{"formula": "monoclinic MgSbSe2I", "sg": "C2/m", "xc": "vdW-DF", "formation enthalpy [eV/atom]": -0.87}